| Crystal | Space group | System | Functional | Remark | Result |
|---|---|---|---|---|---|
| HfFeIr₂Co₂Al₂ | P4̄m2 | - | PBEsol | - | magnetization M 0.70 μB per atom |
| Ga2In4AsSb5 | Pmm2 | - | PBEsol | - | Debye temperature from elastic constants 212.7 K |
| Cu₂CdSnSeTe₃ | Ama2 | - | r2SCAN | - | mean atomic volume 28.8 A^3/atom |
| Cr₃Nb₇ | C2/m | - | PBEsol | - | lowest optical-branch frequency at the BZ center (negative for an imaginary mode) 105.1 cm^-1 |
| MnPt₂Co₃ | C2/m | - | PBEsol | - | largest local magnetic moment (spin contribution) 2.897 μ_B |
| Ni3Sn-type Ni₃In | - | at 12 GPa | r²SCAN+rVV10 | - | magnetization M 0.21 μB per atom |
| Zr5SSe5Te4 | P3m1 | - | r²SCAN+D3(BJ) | - | ΔEf -1.39 eV atom⁻¹ |
| HgCd₄S₅ | I4̄ | - | PET-OMat-S+D3(BJ) (machine-learned potential) | - | lowest optical-branch frequency at the BZ center (negative for an imaginary mode) 40.60 cm^-1 |
| Ti₂Co₃Ni₂Al₃ | P4mm | on the lattice of Ti2Ru3Ni2Al3 | PBEsol+SOC | - | density of electronic states g(E) within roughly 0.2 eV on either side of the Fermi level 0.733 states/eV per atom; largest local magnetic moment (spin contribution) 1.091 μ_B; largest magnitude of the atomic orbital moment μL 0.040 μ_B |
| LaInSe2 | R3m | - | PET-OMAD-S (machine-learned potential) | without LO-TO splitting | top zone-centre optical mode 161 cm^-1 |
| LaBiO₄ | C2/c | +1% uniaxial strain along [010], other dimensions held | HSE06 | - | calculated lowest direct band-gap energy E_dir 2.650 eV; E(ε) − E(0) 0.467 meV atom⁻¹; stress along the uniaxial loading direction (positive for tension) 1.527 GPa |
| Be₂Ge₂P₃Bi | C2 | - | PET-MAD-S 1.6 (machine-learned potential) | - | ΔEf -0.13 eV atom⁻¹ |
| MnCo₂Pb | Fm3̄m | - | MACE-MPA-0 (machine-learned potential) | - | longitudinal wave velocity of the polycrystalline aggregate 4.669 km s⁻¹; transverse wave speed cT in a polycrystalline solid 2.388 km s⁻¹; Debye temperature from elastic constants 326.6 K |
| LiAg2TaSe4 | I-4 | -4.5% uniaxial strain along [100] | PET-OMat-S+D3(BJ) (machine-learned potential) | - | mean atomic volume 25.0 A^3/atom |
| Ga₂Al₄P₃As₃ | Cm | - | HSE06 | - | calculated E_gap 2.01 eV |
| Ca₂RuSbO₆ | C2/m | on the lattice of Ca2RuBiO6 | MS-PBEl | - | calculated E_gap 0.35 eV |
| Rb4LiI5 | Immm | - | PBEsol | - | mean atomic volume 43.8 A^3/atom |
| RhCu₃Al₃ | R3m | - | r2SCAN | - | mass density 6.586 g cm⁻³; mean nearest-neighbour distance 2.528 Å; a 2.756 Å; c-axis length 43.07 Å; ⟨d⟩ from the Rh site to its 12 NNs 2.663 Å |
| In₂Ga₂PAsSb₂ | Amm2 | on the lattice of Al2In2PAsSb2 | HSE06 | - | calculated lowest direct band-gap energy E_dir 0.214 eV |
| CdB₂O₄ | Cccm | - | HSE06 | - | calculated E_gap 4.91 eV |
| Ti₃Co₂Cu | P4/mmm | +0.75% shear strain between [001] and [100] | PBEsol | - | density of electronic states g(E) within roughly 0.2 eV on either side of the Fermi level 1.175 states/eV per atom; E(ε) − E(0) 0.137 meV atom⁻¹; shear stress 0.448 GPa |
| Mg₂HgZnS₄ | R3m | - | vdW-DF-cx | - | mean atomic volume 22.8 A^3/atom |
| CaAuAs | I4₁md | - | PET-OMAD-S (machine-learned potential) | - | ΔEf -0.82 eV atom⁻¹ |
| CoPtPdNi5 | P4/mmm | -1% uniaxial strain along [110] | PBEsol | - | density of electronic states g(E) within roughly 0.2 eV on either side of the Fermi level 1.407 states/eV per atom; spin polarization around the Fermi energy -69.15 %; largest local magnetic moment (spin contribution) 1.852 μ_B; E(ε) − E(0) 0.975 meV atom⁻¹; stress along the uniaxial loading direction (positive for tension) -2.679 GPa |